Calculations on a Pt-on-Ti substitution (Pt_Ti) in rutile titanium dioxide (charge +2, spin 1, about C1 symmetry, nucleus: Pt with 6 O at 1.91 to 1.97 Å, part of the defect, 1.91 Å from the atom with the most spin) with DD-PBE0 on HSE06 geometries (remark: transition-metal guests' couplings missed their lab check; much of the isotropic part may be the PAW potential's error; the orbital term is left out, and may be large) yield an isotropic ¹⁹⁵Pt hyperfine coupling a of -479 MHz.
With DD-PBE0 on HSE06 geometries, we obtain for a Pt-on-Ga substitution (Pt_Ga) in cubic gallium arsenide (charge 0, spin 3/2, about Td symmetry, nucleus: Pt with 4 As at 2.44 Å, part of the defect and with the most spin) (remark: transition-metal guests' couplings missed their lab check; the ground state is unsure; much of the isotropic part may be the PAW potential's error; the orbital term is left out, and may be large) an isotropic ¹⁹⁵Pt hyperfine coupling a of -333 MHz.